First-principles data

crystal	space group	system	functional	E_strain [meV per atom]	uniaxial normal stress (compression negative) [GPa]
TlAuI2	C2/m	-1% uniaxial strain along [001]	SCAN+rVV10	-0.300	0.058
GeSi2	P3m1	uniaxial strain ∥ [0001]: -1.2%	PET-OMat-S (machine-learned potential)	1.499	-1.904